{"compound": "an O vacancy near the interface of amorphous Al2O3 on amorphous InGaZn4O7", "system": "0.2 Å into the amorphous InGaZn4O7 from interface 2", "method": "TASK", "remark": "one site in one model; the glass itself may hold the carrier; a lower structure may be missing; the same calculation in HSE06 missed its lab check", "trap energy E_T − E_V for the +2/0 transition, with respect to the a-InGaZn₄O₇ valence band [eV]": 1.84}
{"compound": "hydrogen interstitial close to the amorphous HfO₂/amorphous InGaZn₄O₇ interface", "system": "amorphous HfO₂ layer, 2.7 Å away from interface 1, bonded to 1 oxygen when the charge is +1, and to 1 gallium and 1 zinc when it is -1", "method": "DFT (r2SCAN)", "remark": "one site in one model; one charge is only metastable; the same calculation in HSE06 missed its lab check", "trap energy E_T − E_V for the +1/0 transition, with respect to the a-InGaZn₄O₇ valence band [eV]": 4.64}